DFT results

1. Cd2Zn3SSe4 (space group R3m): LDA (remark: doubtful: it includes the strain energy of another functional's geometry) E_f -0.61 eV per atom